AgMg₂ [I4/mmm, #139] was studied in r2SCAN meta-GGA, where its modulus of elasticity in shear equals 30.2 GPa, its elastic modulus equals 76.7 GPa, its Poisson's ratio equals 0.27, its mass density equals 4.48 g/cm³, its bulk modulus under hydrostatic loading equals 54.0 GPa and its universal anisotropy factor AU equals 4.1.
Within r2SCAN meta-GGA, Ir₂LaSn₂ [P4/nmm, #129] is found to have a modulus of elasticity in shear of 38.6 GPa, an elastic modulus of 106 GPa, a Poisson's ratio of 0.37, a mass density of 11.5 g/cm³, a bulk modulus under hydrostatic loading of 137 GPa and a universal anisotropy factor AU of 0.03.
Within r2SCAN meta-GGA, MgNb₂Pd₉ [P4/mmm, #123] is found to have a modulus of elasticity in shear of 84.9 GPa, an elastic modulus of 221 GPa, a Poisson's ratio of 0.30, a mass density of 10.6 g/cm³, a bulk modulus under hydrostatic loading of 184 GPa and a universal anisotropy factor AU of 0.36.
Within r2SCAN meta-GGA, Sr2SnF8 [C2/m] is found to have a modulus of elasticity in shear of 20.2 GPa, an elastic modulus of 54.4 GPa, a Poisson's ratio of 0.35, a mass density of 4.27 g/cm³, a bulk modulus under hydrostatic loading of 59.8 GPa and a universal anisotropy factor AU of 11.